Simulation summary

HfU2Na2Se6 (space group C2/m) was studied in r²SCAN+rVV10, where its calculated band-gap energy equals 0.0 eV.

AgRhF4 (space group P21/c) was studied in DFT (r2SCAN), where its K/μ equals 2.68, its compressional wave velocity equals 4.01 km/s, its transverse acoustic velocity equals 2.00 km/s, its average sound velocity equals 2.24 km/s, its Debye temp. equals 283 K and its minimum lattice thermal conductivity equals 0.80 W/m-K.

Within r²SCAN shifted to the HSE06 gap, NbLi7N4 (space group P42/nmc) is found to have a no(589 nm) of 2.27 and an index of refraction along c at a wavelength of 589 nm of 2.25.

V6BaSe8 (space group R-3) was studied in DFT (r2SCAN), where its volume equals 22 Å³/atom.

Be2SrN2 (space group I4/mcm) was studied in DFT (r2SCAN), where its per-atom electron population of the occupied N(2p) states equals 4.5 and its nitrogen 2p band centre (filled states only, valence band top at zero) equals -2.06 eV.

Within DFT (r2SCAN), CuSnF6 (space group P-1) is found to have an effective hole mass at 35 degrees from the direction perpendicular to the a–c plane of 7.1 m_0 and a hole effective mass at 14° from the b axis of 15 m_0.

Within DFT (r2SCAN), Au5PdMg6 (space group Immm) is found to have a DOS at the Fermi level (SOC included) of 0.29 per eV per atom.

Ga6Mn6Hf (space group Imm2) was studied in DFT (r2SCAN), where its volume equals 15 Å³/atom.

Within DFT (r2SCAN), Rh3Mg3Sc (space group Cmmm) is found to have a Drude plasma energy ħΩ_p of 4.65 eV, an RMS Fermi velocity of 6.55 ×10⁵ m/s, a resistivity–mean free path product (ρλ) of 15.5 ×10⁻¹⁶ Ω m², a lowest plasma frequency ωp of 4.53 eV, a Drude plasma energy (maximum over directions) of 4.76 eV and a product of bulk resistivity and mean free path (ρ0λ) along the optimal axis of 15.0 ×10⁻¹⁶ Ω m².

Ba4Ir6O19 (space group I23) was studied in DFT (r2SCAN), where its per-atom electron population of the occupied Ba(5p) states equals 5.9, its EF-referenced center of mass of the occupied Ba 5p partial DOS equals -11.34 eV, its per-atom electron population of the occupied Ir(5d) states equals 6.4, its EF-referenced center of mass of the occupied Ir 5d partial DOS equals -4.37 eV, its per-atom electron population of the occupied O(2p) states equals 4.9 and its EF-referenced center of mass of the occupied O 2p partial DOS equals -3.98 eV.

Within DFT (r2SCAN), InPt2La5 (space group I4/mcm) is found to have a per-atom electron population of the occupied In(5s) states of 1.2, an EF-referenced center of mass of the occupied In 5s partial DOS of -5.33 eV, a per-atom electron population of the occupied In(5p) states of 2.3 and an EF-referenced center of mass of the occupied In 5p partial DOS of -1.15 eV.

C4H4BrN2NaO3 (space group C2/c) was studied in r²SCAN+rVV10, where its band-gap shift per unit pressure equals 40.0 meV/GPa, its calculated band-gap deformation potential dE_g/d ln V equals -0.85 eV, its calculated volume deformation potential of the minimum direct band gap equals -0.91 eV and its B equals 21.3 GPa.